{"compound": "trigonal Ag2Al3 intermetallic", "space_group": "P-3m1", "method": "r²SCAN+D3(BJ)+SOC", "atomic volume [A^3/atom]": 17}
{"compound": "Al2SbP", "space_group": "I-42d", "system": "at 2 GPa", "method": "TASK", "strong-absorption edge at α = 10 × 10⁴ cm⁻¹ [eV]": 3.456, "reflectivity R(λ = 589 nm) [%]": 23.78, "n at 589 nm": 2.904, "589 nm extinction coefficient": 0.032, "n at 193 nm": 1.772, "193 nm extinction coefficient": 2.897}
{"compound": "cubic tungsten gold selenide W2AuSe4", "space_group": "Fd-3m", "method": "DFT (r2SCAN)", "mass per unit volume [g/cm3]": 9.625, "nearest-neighbor distance averaged over all atoms [angstrom]": 2.509, "⟨dNN⟩ (W site, 6-fold coordination) [angstrom]": 2.571}
{"compound": "CoNi5Al", "space_group": "I4mm", "method": "PET-OMat-S (machine-learned potential)", "VRH shear modulus G [GPa]": 86.52, "aggregate Young's modulus Y (VRH) [GPa]": 224.8, "elastic constant C11 [GPa]": 306.1, "elastic constant C12 [GPa]": 90.30, "elastic constant C13 [GPa]": 160.9, "elastic constant C33 [GPa]": 241.5}
{"compound": "orthorhombic Bi2SbTe4", "space_group": "Imma", "method": "optB86b-vdW", "remark": "doubtful: it includes the strain energy of another functional's geometry", "formation energy [eV per atom]": -0.1}
{"compound": "trigonal CaPbTeO6", "space_group": "P312", "method": "DFT (r2SCAN)", "elastic constant C13 [GPa]": 53.83, "elastic constant C33 [GPa]": 102.5, "elastic constant C44 [GPa]": 43.27, "Poisson's ratio from the Hill-averaged bulk and shear moduli": 0.293, "longitudinal wave velocity of the polycrystalline aggregate [km/s]": 5.118, "vt (polycrystal) [km/s]": 2.768}
{"compound": "Ti2Nb3Co5", "space_group": "P4/mmm", "method": "DFT (r2SCAN)", "elastic constant C33 [GPa]": 330.0, "elastic constant C44 [GPa]": 84.21, "Poisson's ratio from the Hill-averaged bulk and shear moduli": 0.342, "longitudinal wave velocity of the polycrystalline aggregate [km/s]": 6.125, "vt (polycrystal) [km/s]": 3.003, "Debye temperature from elastic constants [K]": 422.8}
{"compound": "triclinic hafnium zirconium oxide HfZr3O8", "space_group": "P1", "system": "+1.5% biaxial strain in the (001) plane, other dimensions held", "method": "DFT (r2SCAN)", "hole conductivity effective mass (directional harmonic mean) [mₑ]": 1.841, "strain energy [meV per atom]": 7.796, "mean in-plane normal stress in the tension-positive convention [GPa]": 7.696}
{"compound": "tetragonal MnNi6Ga intermetallic", "space_group": "P4/mmm", "method": "DFT (PBEsol)", "unit-cell parameter a [angstrom]": 3.526, "lattice parameter c [angstrom]": 6.987, "mass per unit volume [g/cm3]": 9.113, "nearest-neighbor distance averaged over all atoms [angstrom]": 2.477, "distance from nickel to the closest atom in its first coordination shell [angstrom]": 2.472, "maximum first-shell Ni–neighbour separation r_max [angstrom]": 2.493}
{"compound": "K2MoOCl5", "space_group": "I4mm", "system": "-3% uniaxial strain along [100], other dimensions held", "method": "hybrid DFT (HSE06)", "net magnetization [Bohr magnetons per atom]": 0.1}
{"compound": "orthorhombic Ga5Sb2AsSe3", "space_group": "Pmm2", "method": "DFT (r2SCAN)", "formation energy [eV per atom]": -0.5}
{"compound": "orthorhombic BaMn2NP", "space_group": "Cmcm", "method": "DFT (PBEsol)", "remark": "not the ground state", "unit-cell parameter a [angstrom]": 4.065, "b lattice parameter [angstrom]": 10.63, "lattice parameter c [angstrom]": 6.722, "mass per unit volume [g/cm3]": 6.679, "nearest-neighbor distance averaged over all atoms [angstrom]": 2.097, "distance from nitrogen to the closest atom in its first coordination shell [angstrom]": 1.803}